We ran DFT (r2SCAN) on Au₄MgCa₃ in P4/mmm, No. 123 and found that its CIELAB lightness L* is 83, its CIELAB red-green coordinate a* is -2, its CIELAB b* is 4 and its CIELAB chroma is 5. We ran DFT (r2SCAN) on Zn₆Zr₂Ca in P6/mmm, No. 191 and found that its CIELAB lightness L* is 77, its CIELAB red-green coordinate a* is 2, its CIELAB b* is 7 and its CIELAB chroma is 7. We ran r2SCAN+rVV10 on Ba2MgAg3Sb4 in P-4m2 and found that its CIELAB lightness L* is 70, its CIELAB red-green coordinate a* is -2, its CIELAB b* is -5 and its CIELAB chroma is 6. We ran DFT (r2SCAN) on Tl₅Nd₃ in Cmcm, No. 63 and found that its CIELAB lightness L* is 79, its CIELAB red-green coordinate a* is 1, its CIELAB b* is 0.00 and its CIELAB chroma is 1. We ran DFT (r2SCAN) on Pt₂Ru₂Ni in I4/mmm, No. 139 and found that its CIELAB lightness L* is 89, its CIELAB red-green coordinate a* is 0.00, its CIELAB b* is 1 and its CIELAB chroma is 1. When InAu₂Mg in Fm3̄m, No. 225 is calculated with DFT (r2SCAN), the CIELAB lightness L* is 94, the CIELAB red-green coordinate a* is -1, the CIELAB b* is 2 and the CIELAB chroma is 2. We ran DFT (r2SCAN) on AlMg₃Sr₂ in R3̄m, No. 166 and found that its CIELAB lightness L* is 86, its CIELAB red-green coordinate a* is 2, its CIELAB b* is 12 and its CIELAB chroma is 12. We ran DFT (r2SCAN) on Ga₂Ag₅Mg₅ in C2/m, No. 12 and found that its CIELAB lightness L* is 89, its CIELAB red-green coordinate a* is 0.00, its CIELAB b* is -1 and its CIELAB chroma is 1. When BiPd₂Ba₂ in C2/c, No. 15 is calculated with r2SCAN+rVV10, the CIELAB lightness L* is 70, the CIELAB red-green coordinate a* is 1, the CIELAB b* is 1 and the CIELAB chroma is 2. When VTa₅ in Cmcm, No. 63 is calculated with DFT (r2SCAN), the CIELAB lightness L* is 82, the CIELAB red-green coordinate a* is -1, the CIELAB b* is -1 and the CIELAB chroma is 1. We ran DFT (r2SCAN) on RuWNbTa in F4̄3m, No. 216 and found that its CIELAB lightness L* is 84, its CIELAB red-green coordinate a* is 3, its CIELAB b* is 5 and its CIELAB chroma is 6. When Ga₃Ag₂Sr in Cmcm, No. 63 is calculated with DFT (r2SCAN), the CIELAB lightness L* is 84, the CIELAB red-green coordinate a* is -1, the CIELAB b* is -1 and the CIELAB chroma is 2.